Q: What does DFT-LDA give for Sc6HfZr [Pmm2, #25] (remark: doubtful: it includes the strain energy of another functional's geometry)?
A: The energy of mixing from Sc3Zr and Sc3Hf in the Pmmn structure is 0.423 meV/atom.